crystal  symmetry  case  theory  remark  result
hexagonal La2O3  P-3m1  Al on La's site next to F on O's site, charge 0, spin 1/2, on the O site with 6 La at a mean 2.73 Å, about C1 symmetry, nucleus: La with 7 O at 2.33 to 2.74 Å, 6.68 Å from the atom with the most spin  HSE  the cell is far too small for this state  Voronoi spin population of the atom 0.005 electrons; d contribution to the site's PAW-sphere spin magnetisation 0.002 electrons; Nf↑ − Nf↓ in the atom's PAW sphere 0.002 electrons
Si (silicon)  -  substitutional S dopant adjacent to a substitutional B dopant (S_Si–B_Si), total spin moment of 0 μB in the +1 charge state and 1 μB in the 0 charge state  HISS  such values missed their lab check  emission linewidth at 0 K for electron capture by the +1 charge state 0.09 eV; emission FWHM at 0 K for hole capture in charge state 0 0.12 eV
4H-silicon carbide  -  H in an interstitial position adjacent to a vanadium substitutional on Si, 4H polytype, charge -2, spin 1, on the quasi-cubic site of Si, about Cs symmetry, nucleus: Si with 4 C at 1.83 to 1.93 Å and 1 H at 1.87 Å, 2.94 Å from the atom with the most spin, mean of 2 alike  DD-PBE0 on HSE06 geometries  -  Voronoi spin population of the atom 0.011 electrons
N on Ge's site near the interface of pseudomorphic Si0.5Ge0.5 on Si(001)  -  Si0.5Ge0.5 side of interface 1, d = 3.1 Å  r²SCAN  one site in one model; the same calculation in HSE06 missed its lab check  energy of the 0/-1 transition level relative to the valence-band edge of Si0.5Ge0.5 0.12 eV